Formula, Space group, Case, lab value, Theory, Result
potassium aurate (KAuO2), "Cmcm, orthorhombic", -, KAuO2 (Pmmm): density 7.06 g/cm³ (X-ray powder diffraction), PBEsol, density 5.792 g/cm³; mean distance to the nearest neighbour 2.167 Å; lattice constant b 11.85 Å; lattice constant c 6.003 Å; mean distance from the Au site to its 4 nearest neighbours 2.004 Å
CsCl-type ZrCu, -, +0.75% biaxial strain in the (001) plane, -, LDA, "density of states within about 0.2 eV of the Fermi level 1.284 states/eV per atom; mean Fermi velocity 3.222 10⁵ m/s; energy relative to the unstrained cell 0.093 meV/atom; mean in-plane stress, positive in tension 0.307 GPa"
In3NP2, "Pm, monoclinic", -2.4% biaxial strain in the (001) plane, -, PET-OMat-S (machine-learned potential), volume 21.7 Å³/atom
ilmenite-type MnGeO3, R-3, -, -, AM05, electron effective mass 0.32 m_e